First-principles data

| crystal | symmetry | theory | remark | result |
|---|---|---|---|---|
| trigonal C2 Ge1 Pb3 | P3m1, no. 156 | MACE-MPA-0 (machine-learned potential) | - | C44 14.49 GPa; Poisson's ratio from the Hill-averaged bulk and shear moduli 0.361; speed of sound (longitudinal, polycrystalline) 2.932 km s⁻¹; aggregate shear-wave velocity V<sub>S</sub> 1.369 km s⁻¹; θ<sub>D</sub> from elastic constants 162.4 K |
| rhombohedral Cr1 Hf2 N5 Nb2 | R3m, no. 160 | SevenNet-0 (machine-learned potential) | - | C44 52.36 GPa; Poisson's ratio from the Hill-averaged bulk and shear moduli 0.409; speed of sound (longitudinal, polycrystalline) 5.562 km s⁻¹; aggregate shear-wave velocity V<sub>S</sub> 2.178 km s⁻¹; θ<sub>D</sub> from elastic constants 331.1 K |
| IrSn2 | Fm-3m | DFT-r2SCAN | - | C44 34.19 GPa; Poisson's ratio from the Hill-averaged bulk and shear moduli 0.370; speed of sound (longitudinal, polycrystalline) 4.013 km s⁻¹; aggregate shear-wave velocity V<sub>S</sub> 1.823 km s⁻¹; θ<sub>D</sub> from elastic constants 220.1 K |
| ScInAlN3 | P3m1 | PET-OMat-S (machine-learned potential) | - | C44 96.81 GPa; Poisson's ratio from the Hill-averaged bulk and shear moduli 0.260; speed of sound (longitudinal, polycrystalline) 7.666 km s⁻¹; aggregate shear-wave velocity V<sub>S</sub> 4.364 km s⁻¹; θ<sub>D</sub> from elastic constants 649.4 K |
| tetragonal Ge1 O4 Zr1 | I-4m2, no. 119 | rigid-ion Morse (force field) | doubtful: it relaxed to a cell whose proportions differ from the given one's by over 8% | C44 60.74 GPa; Poisson's ratio from the Hill-averaged bulk and shear moduli 0.331; speed of sound (longitudinal, polycrystalline) 7.997 km s⁻¹; aggregate shear-wave velocity V<sub>S</sub> 4.019 km s⁻¹; θ<sub>D</sub> from elastic constants 581.1 K |
| trigonal Al2 Hf1 O6 Zn1 | P-3m1, no. 164 | MACE-MPA-0+D3(BJ) (machine-learned potential) | - | C44 53.22 GPa; Poisson's ratio from the Hill-averaged bulk and shear moduli 0.269 |
| rhombohedral ordered VS<sub>1.75</sub>Se<sub>0.25</sub> | R3m, no. 160 | SevenNet-l3i5 (machine-learned potential) | - | C44 12.76 GPa |
| hexagonal As1 Cl2 Ge1 K1 | P-6m2, no. 187 | PET-OMat-S (machine-learned potential) | - | C44 4.88 GPa |
| PbHg2SSe2 | P-3m1 | PET-OMAD-S (machine-learned potential) | - | C44 17.37 GPa |
| Re6IrPd | P-6m2 | SevenNet-l3i5 (machine-learned potential) | - | C44 74.47 GPa; Poisson's ratio from the Hill-averaged bulk and shear moduli 0.370; speed of sound (longitudinal, polycrystalline) 4.943 km s⁻¹; aggregate shear-wave velocity V<sub>S</sub> 2.248 km s⁻¹; θ<sub>D</sub> from elastic constants 306.4 K |
| rhombohedral ordered AlP<sub>0.5</sub>As<sub>0.5</sub> | R3m, no. 160 | GFN1-xTB (tight binding) | - | C44 29.42 GPa; Poisson's ratio from the Hill-averaged bulk and shear moduli 0.290; empirical Vickers hardness estimate 5.072 GPa; speed of sound (longitudinal, polycrystalline) 6.056 km s⁻¹; aggregate shear-wave velocity V<sub>S</sub> 3.295 km s⁻¹; θ<sub>D</sub> from elastic constants 393.8 K |
| rhombohedral Cd1 S1 Sn1 Te1 | R3m, no. 160 | PET-OMat-S (machine-learned potential) | - | C44 12.29 GPa; Poisson's ratio from the Hill-averaged bulk and shear moduli 0.337; speed of sound (longitudinal, polycrystalline) 2.629 km s⁻¹; aggregate shear-wave velocity V<sub>S</sub> 1.303 km s⁻¹; θ<sub>D</sub> from elastic constants 136.4 K |
| trigonal Al1 N6 Sc2 Y3 | P3m1, no. 156 | PET-OMAD-S (machine-learned potential) | - | C44 124.0 GPa |
| tetragonal Pb1 Si5 Sn2 | P-42m, no. 111 | DFT-PBEsol | doubtful: differences from other cells or methods may come from unequal k-meshes, smearings or other settings | C44 48.27 GPa |
| tetragonal ordered Ta<sub>0.5</sub>Nb<sub>0.5</sub>Te<sub>4</sub> | P422, no. 89 | DFT-PBEsol | - | C44 11.35 GPa |
| ZrMoSe8 | P422 | SevenNet-l3i5 (machine-learned potential) | - | C44 15.48 GPa; Poisson's ratio from the Hill-averaged bulk and shear moduli 0.275; speed of sound (longitudinal, polycrystalline) 3.118 km s⁻¹; aggregate shear-wave velocity V<sub>S</sub> 1.736 km s⁻¹; θ<sub>D</sub> from elastic constants 199.7 K |
| Hf2NbCN2 | I4mm | MACE-MPA-0 (machine-learned potential) | - | C44 110.8 GPa; Poisson's ratio from the Hill-averaged bulk and shear moduli 0.285; speed of sound (longitudinal, polycrystalline) 6.380 km s⁻¹; aggregate shear-wave velocity V<sub>S</sub> 3.497 km s⁻¹; θ<sub>D</sub> from elastic constants 511.8 K |
| tetragonal Al1 Ga2 N4 Y1 | P-42m, no. 111 | SevenNet-l3i5 (machine-learned potential) | - | C44 72.81 GPa |
| rhombohedral ordered Ba<sub>0.5</sub>Sr<sub>0.5</sub>FI | R-3m, no. 166 | PET-MAD-S 1.6 (machine-learned potential) | - | C44 1.65 GPa |
| rhombohedral Co1 Ni1 Pt2 | R-3m, no. 166 | EAM (force field) | - | C44 57.25 GPa; Poisson's ratio from the Hill-averaged bulk and shear moduli 0.371; speed of sound (longitudinal, polycrystalline) 4.304 km s⁻¹; aggregate shear-wave velocity V<sub>S</sub> 1.948 km s⁻¹; θ<sub>D</sub> from elastic constants 279.7 K |
| rhombohedral ordered In<sub>0.8</sub>Al<sub>0.2</sub>As<sub>0.2</sub>Sb<sub>0.8</sub> | R3m, no. 160 | PET-OMAD-S (machine-learned potential) | - | C44 20.50 GPa; Poisson's ratio from the Hill-averaged bulk and shear moduli 0.286; empirical Vickers hardness estimate 3.522 GPa; speed of sound (longitudinal, polycrystalline) 3.792 km s⁻¹; aggregate shear-wave velocity V<sub>S</sub> 2.076 km s⁻¹; θ<sub>D</sub> from elastic constants 216.7 K |
| tetragonal C5 Cr2 Ta2 Ti1 | I4/mmm, no. 139 | SevenNet-l3i5 (machine-learned potential) | - | C44 99.39 GPa; Poisson's ratio from the Hill-averaged bulk and shear moduli 0.264; speed of sound (longitudinal, polycrystalline) 7.018 km s⁻¹; aggregate shear-wave velocity V<sub>S</sub> 3.973 km s⁻¹; θ<sub>D</sub> from elastic constants 607.5 K |
| tetragonal C1 Hf2 N2 Zr1 | I4/mmm, no. 139 | MACE-MPA-0 (machine-learned potential) | - | C44 149.8 GPa; Poisson's ratio from the Hill-averaged bulk and shear moduli 0.249; speed of sound (longitudinal, polycrystalline) 6.643 km s⁻¹; aggregate shear-wave velocity V<sub>S</sub> 3.841 km s⁻¹; θ<sub>D</sub> from elastic constants 554.2 K |
| trigonal B1 Ga1 Sb2 | P3m1, no. 156 | PET-OMAD-S (machine-learned potential) | - | C44 28.22 GPa; Poisson's ratio from the Hill-averaged bulk and shear moduli 0.276; empirical Vickers hardness estimate 5.426 GPa; speed of sound (longitudinal, polycrystalline) 4.428 km s⁻¹; aggregate shear-wave velocity V<sub>S</sub> 2.463 km s⁻¹; θ<sub>D</sub> from elastic constants 288.4 K |